{"formula": "In₃Ga₅P₂As₆", "sg": "R3m, rhombohedral", "case": "+2.4% shear, axes [11̄00] and [0001]", "xc": "PBEsol", "strain energy E_s [meV atom⁻¹]": 1.308, "shear stress [GPa]": 0.723}
{"formula": "SrNiTeO₆", "sg": "P312, trigonal", "xc": "PBEsol", "remark": "doubtful", "one-third of the trace of the high-frequency dielectric tensor": 5.471, "orientationally averaged refractive index in the long-wavelength limit": 2.339}
{"formula": "WMoN", "sg": "P4/nmm, tetragonal", "xc": "PBEsol", "near-Fermi-level density of states (DOS, window half-width ≈ 0.2 eV) [states/eV per atom]": 0.411}
{"formula": "VW7", "sg": "P4/mmm", "xc": "MS2", "computed E_g [eV]": 0.00}
{"formula": "HgZn₄STe₄", "sg": "I4̄, tetragonal", "xc": "PBEsol", "computed smallest direct gap [eV]": 0.849}
{"formula": "CsLaTe₂", "sg": "R3m, rhombohedral", "xc": "PBEsol", "ε_s": 12.8}
{"formula": "Co₅Al₄Ge", "sg": "P4/mmm, tetragonal", "xc": "PBEsol", "C13 [GPa]": 150.3, "C33 [GPa]": 266.0, "C44 [GPa]": 121.9, "largest atomic spin magnetic moment [Bohr magnetons]": 0.551, "ν_VRH": 0.283, "isotropic aggregate V_P [km s⁻¹]": 6.806}
{"formula": "Sc₂AlN₃", "sg": "P3̄m1, trigonal", "case": "(0001) in-plane biaxial strain of +0.8%", "xc": "WC", "computed smallest direct gap [eV]": 1.782}